Calculated properties

Q: What does vdW-DF2 give for Sc3Hf2N4 (space group C2/m)?
A: The N(E) within ~0.2 eV of EF is 0.332 states/eV per atom.

Q: What does DFT-PBEsol give for a (100) slab of Pd4Cu3In2 (space group C2/m, No. 12) (film 8.0 angstroms in thickness)?
A: The N(E) within ~0.2 eV of EF is 0.461 states/eV per atom.